Computed values

Calculations on an O atom (bonded to 1 Ga and 2 Zn; 2.76 Å from the defect) at an O vacancy (charge +2; the missing O was bonded to 1 In and 3 Zn; nearest metals In at 2.2 Å, Zn at 2.3 Å, Zn at 2.4 Å, Zn at 2.5 Å and Ga at 3.6 Å) in low-density a-InGaZnO4 model with ρ = 5.24 g·cm⁻³ with LAK on r2SCAN geometries (remark: such values missed their lab check; a learned potential made the glass; includes a lasting rearrangement of the glass) yield a ¹⁷O quadrupolar coupling constant C_Q of 5.70 MHz.